DFT results

wurtzite AlN (space group P63mc), Be on Al's site next to Si on Al's site, charge +1, spin 1/2, about Cs symmetry, nucleus: N with 4 Al at 1.89 to 1.90 Å, 2.89 Å from the atom with the most spin, mean of 2 alike | PBEsol on HSE06 geometries | isotropic ¹⁴N hyperfine coupling a 2.39 MHz | axial ¹⁴N hyperfine coupling b (A∥ = a + 2b) 3.06 MHz | quadrupole coupling eQVzz/h of ¹⁴N 0.33 MHz | net spin on the atom (in its Voronoi cell) 0.057 electrons